DFT-LDA predicts that B_C (next to 6 Nb) in AlNbHfC [P-3m1, No. 164] (site fraction 1/8) has a density of electronic states g(E) within roughly 0.4 eV on either side of the Fermi level of 0.352 states/eV per atom. DFT-LDA gives Ga_Ge (next to 1 Si and 3 Sn) in Sn₂Ge₃Si₃ [R3m, No. 160] (8.33% Ga substitution) a density of electronic states g(E) within roughly 0.4 eV on either side of the Fermi level of 0.096 states/eV per atom. r2SCAN+rVV10 gives MoW₂Si₆ [C2/m, No. 12] a density of electronic states g(E) within roughly 0.4 eV on either side of the Fermi level of 0.099 states/eV per atom. DFT-LDA gives Ti_Sc in VScBr₆ [P-31m, No. 162] (site fraction 1/6) (remark: doubtful) a density of electronic states g(E) within roughly 0.4 eV on either side of the Fermi level of 0.478 states/eV per atom and a spin polarization ratio near the Fermi energy of 83.73 %.